Computed values

Task: estimate the r2SCAN result for interstitial Rh in RhAl [Pm-3m] (remark: not checked against measurements).
Answer: migration volume 1.0 Å³, Vineyard prefactor 0.95 THz and magnitude of the imaginary frequency at the saddle point 2.0 THz

Task: estimate the r2SCAN result for interstitial Cu (Cu(i)) in Cu3Al [No. 59] (with the a axis shorter than b) (remark: not checked against measurements).
Answer: migration volume for diffusion along [100] 0.1 Å³, ν0 (Vineyard), a-axis hop 1.4 THz and imaginary mode frequency at the transition state (absolute value), hop along a 1.1 THz

Q: What does r2SCAN give for interstitial Al (Al(i)) in Cu2Al3 [No. 164] (remark: not checked against measurements)?
A: The migration volume along c is 0.0 Å³, the ν* (Vineyard), ∥ c is 9.1 THz and the absolute value of the imaginary vibrational frequency at the transition state for the jump along the c axis is 2.2 THz.

Q: What does r2SCAN give for interstitial Nb in NbSi2 [P6222] (remark: not checked against measurements; a lower path may exist)?
A: The in-plane migration volume ΔVm (basal plane) is 5.2 Å³, the Vineyard attempt frequency in the basal plane is 2.6 THz and the unstable-mode frequency (magnitude) at the saddle point for a jump in the ab plane is 2.4 THz.

Q: What does r2SCAN give for interstitial Si (Si(i)) in CaSi2 [No. 166] (remark: not checked against measurements)?
A: The in-plane migration volume ΔVm (basal plane) is -3.8 Å³, the Vineyard attempt frequency in the basal plane is 4.0 THz and the unstable-mode frequency (magnitude) at the saddle point for a jump in the ab plane is 3.3 THz.

Task: estimate the r2SCAN result for Ni_Si-V_Si pair in Ni2Si [No. 62] (remark: not checked against measurements; a lower path may exist; uses lower magnetic states in which it wasn't relaxed).
Answer: migration volume along c 7.1 Å³, ν* (Vineyard), ∥ c 5.7 THz and absolute value of the imaginary vibrational frequency at the transition state for the jump along the c axis 5.6 THz

Q: What does r2SCAN give for Al_Mo-V_Mo pair in Al5Mo [No. 167] (remark: not checked against measurements; uses lower magnetic states in which it wasn't relaxed)?
A: The in-plane migration volume ΔVm (basal plane) is 5.8 Å³, the Vineyard attempt frequency in the basal plane is 190 THz and the unstable-mode frequency (magnitude) at the saddle point for a jump in the ab plane is 4.8 THz.

Task: estimate the r2SCAN result for interstitial Si (Si(i)) in CaSi [No. 63] (remark: not checked against measurements; a lower path may exist; uses lower magnetic states in which it wasn't relaxed).
Answer: migration volume for diffusion along [100] -4.6 Å³, ν0 (Vineyard), a-axis hop 2.0 THz and imaginary mode frequency at the transition state (absolute value), hop along a 2.1 THz

Q: What does r2SCAN give for Si_Lu-V_Lu pair in LuSi [No. 63] (remark: not checked against measurements; its lowest form is 2 × Lu vacancy plus Si interstitial; a lower path may exist)?
A: The migration volume along c is 4.0 Å³, the ν* (Vineyard), ∥ c is 28 THz and the absolute value of the imaginary vibrational frequency at the transition state for the jump along the c axis is 1.5 THz.

Task: estimate the r2SCAN result for interstitial Zr (Zr(i)) in Zr4Al3 [No. 191] (remark: not checked against measurements; its lowest form is Zr on Al's site plus Al interstitial; a lower path may exist).
Answer: migration volume along c 1.3 Å³, ν* (Vineyard), ∥ c 15 THz and absolute value of the imaginary vibrational frequency at the transition state for the jump along the c axis 2.0 THz

Q: What does r2SCAN give for interstitial Zr (Zr(i)) in ZrSi2 [No. 63] (remark: not checked against measurements; a lower path may exist)?
A: The saddle-point volume minus initial-state volume for a jump along b is 11.1 Å³, the Vineyard attempt frequency along b is 13 THz and the unstable-mode frequency (magnitude) at the saddle point for diffusion along the b axis is 2.7 THz.

Task: estimate the r2SCAN result for interstitial Al in ZrAl [Cmcm] (remark: not checked against measurements).
Answer: saddle-point volume minus initial-state volume for a jump along b 1.6 Å³, Vineyard attempt frequency along b 56 THz and unstable-mode frequency (magnitude) at the saddle point for diffusion along the b axis 4.0 THz

Task: estimate the r2SCAN result for an Al vacancy (V(Al)) in Al6Re [No. 63] (remark: not checked against measurements).
Answer: saddle-point volume minus initial-state volume for a jump along b 1.3 Å³, Vineyard attempt frequency along b 6.5 THz and unstable-mode frequency (magnitude) at the saddle point for diffusion along the b axis 5.2 THz

Q: What does r2SCAN give for a Ti vacancy (V(Ti)) in TiSi2 [No. 63] (remark: not checked against measurements; a lower path may exist)?
A: The migration volume along c is 7.6 Å³, the ν* (Vineyard), ∥ c is 430 THz and the absolute value of the imaginary vibrational frequency at the transition state for the jump along the c axis is 1.0 THz.

Q: What does r2SCAN give for Hf on Al's site paired with one Al vacancy in Al3Hf [I4/mmm] (D022 structure) (remark: not checked against measurements; its lowest form is Hf vacancy plus 2 × Hf on Al's site)?
A: The migration volume along c is 2.4 Å³, the ν* (Vineyard), ∥ c is 25 THz and the absolute value of the imaginary vibrational frequency at the transition state for the jump along the c axis is 1.8 THz.

Task: estimate the r2SCAN result for a Mo vacancy (V(Mo)) in Mo3Al [No. 223] (remark: not checked against measurements).
Answer: migration volume -0.9 Å³, Vineyard prefactor 18 THz and magnitude of the imaginary frequency at the saddle point 3.0 THz

Q: What does r2SCAN give for an Al vacancy (V(Al)) in Al8Mo3 [No. 12] (cell with β = 101°) (remark: not checked against measurements; the path runs obliquely to this direction)?
A: The migration volume along c is 2.1 Å³, the ν* (Vineyard), ∥ c is 9.5 THz and the absolute value of the imaginary vibrational frequency at the transition state for the jump along the c axis is 4.7 THz.

Q: What does r2SCAN give for Al_Ti-V_Ti pair in Al3Ti [No. 139] (D022 structure) (remark: not checked against measurements)?
A: The in-plane migration volume ΔVm (basal plane) is 5.7 Å³, the Vineyard attempt frequency in the basal plane is 110 THz and the unstable-mode frequency (magnitude) at the saddle point for a jump in the ab plane is 4.1 THz.

Q: What does r2SCAN give for interstitial Al (Al(i)) in Al2Ti [No. 65] (with the a axis shorter than b) (remark: not checked against measurements)?
A: The migration volume along c is 0.2 Å³, the ν* (Vineyard), ∥ c is 1.9 THz and the absolute value of the imaginary vibrational frequency at the transition state for the jump along the c axis is 0.7 THz.

Task: estimate the r2SCAN result for interstitial Si in LaSi2 [I41/amd] (remark: not checked against measurements; a lower path may exist).
Answer: migration volume along c 12.9 Å³, ν* (Vineyard), ∥ c 3.0 THz and absolute value of the imaginary vibrational frequency at the transition state for the jump along the c axis 1.5 THz

Task: estimate the r2SCAN result for Si_Y-V_Y pair in YSi [No. 63] (remark: not checked against measurements; a lower path may exist).
Answer: migration volume for diffusion along [100] 5.0 Å³, ν0 (Vineyard), a-axis hop 15 THz and imaginary mode frequency at the transition state (absolute value), hop along a 1.5 THz

Task: estimate the r2SCAN result for Zr on Al's site paired with one Al vacancy in Al3Zr [I4/mmm] (D023 structure) (remark: not checked against measurements; may not be converged with the cell's size).
Answer: migration volume along c 4.3 Å³, ν* (Vineyard), ∥ c 9.4 THz and absolute value of the imaginary vibrational frequency at the transition state for the jump along the c axis 4.6 THz

Q: What does r2SCAN give for Ru divacancy in Ru [No. 194] (remark: not checked against measurements)?
A: The in-plane migration volume ΔVm (basal plane) is 0.1 Å³, the Vineyard attempt frequency in the basal plane is 14 THz and the unstable-mode frequency (magnitude) at the saddle point for a jump in the ab plane is 2.2 THz.

Q: What does r2SCAN give for Ru on Al's site paired with one Al vacancy in Ru2Al3 [I4/mmm] (remark: not checked against measurements; its lowest form is Ru vacancy plus 2 × Ru on Al's site; uses lower magnetic states in which it wasn't relaxed)?
A: The in-plane migration volume ΔVm (basal plane) is -1.2 Å³, the Vineyard attempt frequency in the basal plane is 110 THz and the unstable-mode frequency (magnitude) at the saddle point for a jump in the ab plane is 4.4 THz.

Q: What does r2SCAN give for Ir_Al-V_Al pair in Al3Ir [No. 194] (remark: not checked against measurements; a lower path may exist; a lower form of the defect may exist; the crystal distorts easily, so it may depend on the cell)?
A: The migration volume along c is 6.0 Å³, the ν* (Vineyard), ∥ c is 5.9 THz and the absolute value of the imaginary vibrational frequency at the transition state for the jump along the c axis is 2.5 THz.

Q: What does r2SCAN give for interstitial Lu in Al2Lu [Fd-3m] (remark: not checked against measurements; its lowest form is Lu on Al's site plus Al interstitial; a lower path may exist)?
A: The migration volume is -6.1 Å³, the Vineyard prefactor is 5.1 THz and the magnitude of the imaginary frequency at the saddle point is 0.8 THz.

Q: What does r2SCAN give for Al on Pd's site paired with one Pd vacancy in Pd2Al3 [P-3m1] (remark: not checked against measurements; a lower path may exist)?
A: The migration volume along c is 8.5 Å³, the ν* (Vineyard), ∥ c is 14 THz and the absolute value of the imaginary vibrational frequency at the transition state for the jump along the c axis is 3.6 THz.

Q: What does r2SCAN give for Si_Ni-V_Ni pair in NiSi [No. 62] (remark: not checked against measurements; a lower path may exist)?
A: The migration volume for diffusion along [100] is 3.8 Å³, the ν0 (Vineyard), a-axis hop is 89 THz and the imaginary mode frequency at the transition state (absolute value), hop along a is 2.2 THz.

Task: estimate the r2SCAN result for a Pt vacancy (V(Pt)) in Pt2Al3 [No. 164] (remark: not checked against measurements; a lower path may exist).
Answer: migration volume along c 9.2 Å³, ν* (Vineyard), ∥ c 2.7 THz and absolute value of the imaginary vibrational frequency at the transition state for the jump along the c axis 3.1 THz

Task: estimate the r2SCAN result for V_Mo-V_Si divacancy in Mo5Si3 [No. 140] (remark: not checked against measurements; a lower path may exist).
Answer: migration volume along c -0.7 Å³, ν* (Vineyard), ∥ c 200 THz and absolute value of the imaginary vibrational frequency at the transition state for the jump along the c axis 3.7 THz

Task: estimate the r2SCAN result for Si vacancy in PdSi [Pnma] (remark: not checked against measurements).
Answer: migration volume for diffusion along [100] 4.8 Å³, ν0 (Vineyard), a-axis hop 6.0 THz and imaginary mode frequency at the transition state (absolute value), hop along a 2.7 THz

Q: What does r2SCAN give for Si_Hf-V_Hf pair in HfSi2 [No. 63] (remark: not checked against measurements; a lower path may exist)?
A: The migration volume along c is 10.7 Å³, the ν* (Vineyard), ∥ c is 13 THz and the absolute value of the imaginary vibrational frequency at the transition state for the jump along the c axis is 1.8 THz.